orthorhombic Hf$_3$Co$_2$Si$_3$ [Cmcm], +2% biaxial (001) strain at constant perpendicular cell length | PBE | density of states within about 0.4 eV of the Fermi energy 0.730 states/eV per atom | ⟨σ$_∥$⟩ (tension positive) 7.538 GPa
orthorhombic Ba$_2$CaTi$_3$O$_9$ [Cmmm] | PBEsol | Debye characteristic temperature from elastic data 626.8 K
antimony phosphide, free-standing 2D crystal | revPBE+SOC (remark: doubtful) | E$_{vac}$ − E$_{VBM}$ 4.12 eV
orthorhombic CoNi$_3$Si$_8$ [Cmmm], uniaxially strained by -3% along [001] | PBE | lattice parameter a 7.645 Å | lattice constant b 11.02 Å | c 3.717 Å | ρ$_{calc}$ 4.876 g/cm3 | average nearest-neighbor distance 2.319 Å | d$_{min}$(Si–first shell) 2.304 Å
tetragonal Re$_2$MoO$_9$ [P4/mmm], uniaxially strained by -2% along [110] | PBE | average Poisson strain 0.687 %
germanium monosulfide, free-standing 2D crystal, lattice fixed to that of SnS | PBE+SOC | E$_{vac}$ − E$_{VBM}$ 5.33 eV
WSe2, sheet, +0.5% biaxial strain in its plane | r2SCAN | conduction-band effective mass 0.31 m0
triclinic Si$_9$Ge$_3$N$_{16}$ [P1] | r2SCAN | volume per atom 10.9 A^3/atom
orthorhombic aluminium tantalate [Cmmm], under an applied pressure of 9 GPa | PBEsol (remark: without LO-TO splitting) | highest phonon wavenumber at q = 0 (without LO–TO splitting) 886 1/cm
Ga3P2Sb [P3m1] | SevenNet-0 (machine-learned potential) | G$_H$ 22.24 GPa | isotropic Young's modulus in the Voigt–Reuss–Hill (VRH) scheme 59.20 GPa | C11 88.75 GPa | C12 42.26 GPa | C13 39.47 GPa | C33 105.3 GPa
monoclinic BaMgOSe [Pm] | r2SCAN | direction-averaged hole mass m$_h$ (harmonic mean) 0.831 m0
tetragonal In$_2$AlSb$_3$ [I$\bar{4}$m2], ε$_{biax}$ = +0.5% in the (001) plane | r2SCAN | computed band gap 0.59 eV